Crystal & Space group & Method & Result \\
\hline
Rh$_3$HfSc$_2$Ge$_3$ & Amm2, orthorhombic & r2SCAN & imaginary part of the interband dielectric function at 3 eV 18; imaginary part of the interband dielectric function at 5 eV 9.1 \\
YCuSe2 & P21/c & r2SCAN & electron density-of-states effective mass 0.41 mₑ; electron effective density of states (Nc) at 300 K 6.5e+18 cm^-3; energy offset of the second conduction band from the first 0.96 eV; m$_h$ 0.61 mₑ; m$_{dh}$* 0.85 mₑ; VB effective density of states at 300 K 2e+19 cm^-3 \\
HfRu$_2$Sb & P4/mmm, tetragonal & r2SCAN & N(E$_F$) 0.36 per eV per atom \\
Ag2Au7Ga2 & Immm & r2SCAN & C$_{44}$ 24.0 GPa; C$_{55}$ 31.1 GPa; C$_{66}$ 41.5 GPa \\
GaBeKCl$_4$ & P2$_1$/m, monoclinic & HSE06 & calculated electronic band gap 5.16 eV \\
UDy$_2$Ca$_3$N$_6$ & C2/m, monoclinic & r2SCAN & mean atoms-in-molecules (AIM) charge on Ca 1.45 e; mean atoms-in-molecules (AIM) charge on Dy 1.91 e; mean atoms-in-molecules (AIM) charge on U 2.44 e; mean atoms-in-molecules (AIM) charge on N -1.77 e \\
Al$_3$Zn$_3$Nb$_2$ & Pmmm, orthorhombic & r2SCAN & Nb 4d projected DOS at the Fermi level (states/eV per Nb atom) 0.69; Zn 3d projected DOS at the Fermi level (states/eV per Zn atom) 0.013; Al 3p projected DOS at the Fermi level (states/eV per Al atom) 0.16 \\
Ni4ZnSi & C2/m & r2SCAN & imaginary part of the interband dielectric function at 0.5 eV 70; imaginary part of the interband dielectric function at 0.75 eV 38; imaginary part of the interband dielectric function at 1 eV 31; imaginary part of the interband dielectric function at 1.25 eV 24; imaginary part of the interband dielectric function at 1.5 eV 18; imaginary part of the interband dielectric function at 2 eV 12 \\
CuPt$_2$Pd & R$\bar{3}$m, rhombohedral & r2SCAN & plasma energy ħω_p 6.74 eV; RMS Fermi velocity 5.20 ×10⁵ m/s; ρλ 6.54 ×10⁻¹⁶ Ω m²; lowest free-carrier plasma energy 4.62 eV; highest plasma frequency ω$_p$ in any direction 7.58 eV; figure of merit ρλ along the optimal transport axis 5.33 ×10⁻¹⁶ Ω m² \\
Al$_3$Ir$_2$NiTi$_2$Sc & Amm2, orthorhombic & r2SCAN & mean atoms-in-molecules (AIM) charge on Sc 1.54 e; mean atoms-in-molecules (AIM) charge on Ti 1.46 e; mean atoms-in-molecules (AIM) charge on Ni -3.07 e; mean atoms-in-molecules (AIM) charge on Ir -2.87 e; mean atoms-in-molecules (AIM) charge on Al 1.45 e \\
Yb$_2$SI$_2$ & R$\bar{3}$m, rhombohedral & r²SCAN+rVV10 & electron occupation of the 5d subshell per ytterbium atom 1.6; electron occupation of the 4f subshell per ytterbium atom 13.9; occupied Yb 4f band center relative to the valence band maximum -0.17 eV; electron occupation of the 3p subshell per sulfur atom 4.6; occupied S 3p band center relative to the valence band maximum -4.77 eV; electron occupation of the 5p subshell per iodine atom 5.2 \\
Zn$_2$Ni$_6$C & Fm$\bar{3}$m, cubic & r2SCAN & Ni–C nearest-neighbor distance 1.85 angstrom; Ni–Zn nearest-neighbor distance 2.56 angstrom \\
ordered Hf$_{0.5}$Zr$_{0.5}$Co & Fm$\bar{3}$m, cubic & r2SCAN & electron occupation of the 5d subshell per hafnium atom 3.1; barycentre of the filled part of the Hf 5d band referenced to the Fermi energy -2.51 eV; electron occupation of the 4d subshell per zirconium atom 3.2; barycentre of the filled part of the Zr 4d band referenced to the Fermi energy -2.53 eV; electron occupation of the 3d subshell per cobalt atom 7.7; barycentre of the filled part of the Co 3d band referenced to the Fermi energy -2.49 eV \\
Ti2PS2 & R-3m & r²SCAN+rVV10 & C$_{11}$ 174 GPa; C$_{12}$ 43.9 GPa; C$_{13}$ 18.2 GPa; C$_{33}$ 63.0 GPa; C$_{44}$ 17.6 GPa; C$_{14}$ -5.6 GPa \\
InICl2 & P-1 & r²SCAN+rVV10 & m$_{dh}$* 4.9 mₑ; VB effective density of states at 300 K 2.7e+20 cm^-3; energy separation ΔE to the next valence band 0.01 eV \\
CuS$_2$O$_8$ & C2/m, monoclinic & r²SCAN+rVV10 & magnitude of the S quadrupole coupling constant 6.81 MHz; maximum sulfur nuclear quadrupole resonance (NQR) frequency 3.64 MHz \\